At the PET-OMAD, anharmonic (SCPH), static frequency at 300 K, on a structure that the potential relaxed and DFT didn't level, SrAs2 in P21/c (temperature: 300) shows a static frequency of the lowest optical mode at Γ at 300 K by SCPH in a learned potential of -21 cm⁻¹.